We ran r²SCAN on the (10-11) surface of AlB2-type TaB2 in P6/mmm and found that its E_surf is 1.50 J/m2.

We ran r²SCAN on a (001) slab of Mg3CdZn12Te16 (magnesium cadmium zinc telluride) in I-4m2 and found that its E_surf is 0.41 J/m2.

When a (0001) slab of CsSmO2 (cesium samarium oxide) in P63/mmc is calculated with r²SCAN (remark: may be polar), the E_surf is 1.65 J/m2.

When a (0001) slab of PdTl2As (palladium thallium arsenide) in R3m is calculated with r2SCAN+rVV10, the E_surf is 0.27 J/m2.

When the rhombohedral LaCuO3 (10-14) surface is calculated with r2SCAN+rVV10, the E_surf is 1.46 J/m2.

We ran r²SCAN on the Zr6C2O (103) surface in Pnnm and found that its E_surf is 2.08 J/m2.

When the (211) surface of L12 YAl3 in Pm-3m is calculated with r²SCAN, the E_surf is 1.11 J/m2.

We ran r2SCAN+rVV10 on a (100) slab of HgInAlSe4 (mercury indium aluminum selenide) in I-4 and found that its E_surf is 0.53 J/m2.

We ran r²SCAN on the Co15SiB16 (021) surface in Cm (no spin) and found that its E_surf is 1.95 J/m2.

When the InRe4C14O14I3 (001) surface in C2/c is calculated with r2SCAN+rVV10, the E_surf is 0.08 J/m2.

When a (210) slab of PaOs intermetallic in Pm-3m is calculated with r²SCAN (remark: perhaps lowered by a distortion), the E_surf is 1.10 J/m2.

When the Cu2CdSnTe2S2 (001) surface in Fmm2 is calculated with r²SCAN, the E_surf is 0.29 J/m2.

We ran r²SCAN on a (110) slab of MgCdZn2O4 (magnesium cadmium zinc oxide) in Pm and found that its E_surf is 1.05 J/m2.

We ran r2SCAN+U on the (111) surface of NiMnSc2O6 in P21/c and found that its E_surf is 1.47 J/m2.

We ran r²SCAN on a (112) slab of ScHfAlSi2 (scandium hafnium aluminum silicide) in Imm2 and found that its E_surf is 1.60 J/m2.

We ran r²SCAN on the (111) surface of BiScO3 in C2/c and found that its E_surf is 0.76 J/m2.

When the (0001) surface of Sc2MnNi3 in P63/mmc is calculated with r²SCAN, the E_surf is 1.89 J/m2.

When a (110) slab of SnH4 (tin hydride) in C2/c is calculated with r2SCAN+rVV10, the E_surf is 0.08 J/m2.

When a (10-1) slab of YGa7Se20 (yttrium gallium selenide) in Cm is calculated with r2SCAN+rVV10, the E_surf is 0.14 J/m2.

We ran r²SCAN on a (10-10) slab of Ta3S4 (tantalum sulfide) in P63/m and found that its E_surf is 0.80 J/m2.

When the (211) surface of CaZn2Ga in Amm2 is calculated with r²SCAN, the E_surf is 0.94 J/m2.

When the ordered GeTe0.875Se0.125 (01-15) surface in R3m is calculated with r2SCAN+D4, the E_surf is 0.33 J/m2.

When the (511) surface of MgCdBr4 in C2/m is calculated with r²SCAN, the E_surf is 0.14 J/m2.

When the (100) surface of NaInSi2O6 in C2/c is calculated with r²SCAN, the E_surf is 1.17 J/m2.